Calculated properties

r2SCAN+rVV10 run on amorphous SiO2 surface carrying 4.1 × 10¹⁴ OH/cm², band of the Si-O stretch of OH bonded to Si (mixed with the bend of OH bonded to Si; motion of the slab's own bonds; the higher in wavenumber of 2 such; one mode per cell) at the reacting site before the step O-H* + SiMe3(NMe2) → O-SiMe2(NMe2)* + CH4, A_cell = 1.5 nm² (remark: one small patch, and a learned potential made the glass) finished: average length of the stretching bonds = 1.596 angstrom, bond-projected interatomic force constant in Cartesian coordinates = 32.1 eV/Å², participation of the named motion in the band = 46 %
PBEsol ΔSCF on r2SCAN+rVV10 geometries run on amorphous HfO2 bearing 6.7 fluorine atoms per square nanometer, Cl atom (bonded to Al) of intact adsorbed AlCl3, at a coverage of 0.84/nm² (remark: its lab check passed, but had no case like this; one small patch, and a learned potential made the glass; the surface is metastable, as it has a lower form) finished: EB(Cl 2p3/2) (adsorbate-free surface E_vac = 0, calibrated to one experimental line) = 205.56 eV